DFT results

compound; symmetry; case; theory; remark; zero-phonon transition energy for electron capture by the q = +2 defect [eV]; reorganisation energy λ for electron capture by a centre of charge +2 [eV]; average phonon energy for electron capture in charge state +2 [meV]; classical barrier for nonradiative electron capture in the +2 charge state [eV]
ZrSnS3; Pnma; S on Sn's site; r2SCAN+rVV10 with HSE06 band edges; further charges may be stable; 1.12; 0.67; 21; 0.07